{"compound": "MnScNaCl6", "space_group": "No. 149", "method": "r2SCAN meta-GGA", "remark": "doubtful", "hole eff. mass (directional harmonic avg.) [m_0]": 3.050}